r²SCAN run on regular near-interface Si-Si bond in SiO2/Si(001) after S addition (model 3), 1.6 Å into the Si from interface 1 (remark: one site in one model; not checked against measurements) finished: passivation reaction energy (negative if exothermic) exchanging atoms with orthorhombic S8 (Fermi level at mid-gap of Si) = -0.62 eV, passivation reaction energy (negative if exothermic) from H2S, releasing H2 (Fermi level at mid-gap of Si) = -0.34 eV
r²SCAN run on missing O atom with S added, near the boundary of amorphous SiO2 on amorphous InGaZnO4, 1.3 Å into the amorphous InGaZnO4 from interface 1 (remark: one site in one model; a lower structure may be missing; includes a wider rearrangement of the stack; not checked against measurements) finished: passivation reaction energy (negative if exothermic) exchanging atoms with orthorhombic S8 (Fermi level at mid-gap of amorphous InGaZnO4) = 0.61 eV, ΔE_rxn for passivation from H2S releasing H2 (exothermic negative), at mid-gap E_F of amorphous InGaZnO4 = 0.89 eV